{"formula": "Ti₈ZnSb₂(001) slab", "sg": "C2/m", "case": "slab thickness = 19.1 Å", "xc": "DFT-HSE06", "calculated band gap E_g [eV]": 0.0}
{"formula": "In3Al2Sb5", "sg": "I-4m2", "case": "(100) surface, 4.5 Å film", "xc": "HSE12s", "calculated band gap E_g [eV]": 1.5}
{"formula": "CaNi₄Sb₂", "sg": "I4/mcm", "xc": "DFT-HSE06", "calculated band gap E_g [eV]": 0.0}
{"formula": "CdZn4Te5", "sg": "Cm", "case": "(010) surface, 6.5 Å film", "xc": "DFT-PBEsol", "calculated band gap E_g [eV]": 1.5}
{"formula": "Nb₄N₅(100) slab", "sg": "I4/m", "case": "slab thickness = 6.8 Å", "xc": "HISS+SOC", "calculated band gap E_g [eV]": 0.0}
{"formula": "Ca₄Cd₃Ag", "sg": "Im3̄m", "xc": "DFT-HSE06", "calculated band gap E_g [eV]": 0.0}
{"formula": "Nb₂Sn₃S₁₀", "sg": "C2/m", "case": "isolated sheet, layer count 2", "xc": "HSE06+D3(BJ)", "remark": "doubtful: differences from other cells or methods may come from unequal k-meshes, smearings or other settings", "calculated band gap E_g [eV]": 0.4}
{"formula": "Ca2YAg", "sg": "P4mm", "case": "(110) surface, 12.9 Å film", "xc": "optB88-vdW", "calculated band gap E_g [eV]": 0.0}
{"formula": "Zr₅Rh₄Cu(110) slab", "sg": "P4/mmm", "case": "slab thickness = 4.6 Å", "xc": "r2SCAN+SOC", "calculated band gap E_g [eV]": 0.0}
{"formula": "ZrTiNb₂N₄(112̄0) slab", "sg": "P3m1", "case": "slab thickness = 6.0 Å", "xc": "r2SCAN+D3(BJ)-ATM", "calculated band gap E_g [eV]": 0.0}
{"formula": "Sc₃GeS₂", "case": "(001) slab, ~11 Å thick ({110} of the parent cubic lattice), outermost Sc replaced by Al", "xc": "HSE12s", "calculated band gap E_g [eV]": 0.0}
{"formula": "Bi3SbGa2Te9", "sg": "Cm", "case": "sheet, 1 layer", "xc": "DFT-HSE06", "calculated band gap E_g [eV]": 0.8}
{"formula": "ZrCuSn(112̄0) slab", "sg": "P6̄m2", "case": "slab thickness = 8.8 Å", "xc": "DFT (LDA)", "calculated band gap E_g [eV]": 0.0}
{"formula": "LiAgF₂", "sg": "P4/mmm", "xc": "HSE06@PBE", "calculated band gap E_g [eV]": 2.1}
{"formula": "AlP", "sg": "P42/mnm", "case": "(001) surface, 7.8 Å film", "xc": "TASK", "calculated band gap E_g [eV]": 3.1, "measured": "bulk AlP (F-43m): band gap 2.45 eV (300 K)"}
{"formula": "Fr₂SnI₄(100) slab", "sg": "I4/mmm", "case": "slab thickness = 9.2 Å", "xc": "DFT-HSE06", "calculated band gap E_g [eV]": 1.8}
{"formula": "PtAg5", "sg": "P-62m", "case": "(10-10) surface, 8.5 Å film", "xc": "r2SCAN+SOC", "calculated band gap E_g [eV]": 0.0}
{"formula": "InAl3P3As", "sg": "Cm", "case": "(010) surface, 9.9 Å film", "xc": "N12-SX", "calculated band gap E_g [eV]": 1.7}
{"formula": "BaPtAuBi2", "sg": "P21/m", "xc": "BLYP", "calculated band gap E_g [eV]": 0.0}
{"formula": "RhPt₃In(001) slab", "sg": "Cmcm", "case": "slab thickness = 3.9 Å", "xc": "DFT-HSE06", "calculated band gap E_g [eV]": 0.0}
{"formula": "AgSeO₃", "sg": "P2₁/m", "case": "isolated sheet, 1L nanosheet", "xc": "rVV10", "calculated band gap E_g [eV]": 0.0}
{"formula": "Ca3NiIn3Ge2", "sg": "P-62m", "case": "(10-10) surface, 12.6 Å film", "xc": "DFT-HSE06", "calculated band gap E_g [eV]": 0.0}
{"formula": "BaPdSiGe₂(100) slab", "sg": "I4mm", "case": "slab thickness = 9.0 Å", "xc": "DFT-HSE06", "calculated band gap E_g [eV]": 0.0}
{"formula": "Hf₂N₂Se(100) slab", "sg": "Immm", "case": "slab thickness = 7.1 Å", "xc": "DFT (LDA)", "calculated band gap E_g [eV]": 1.5}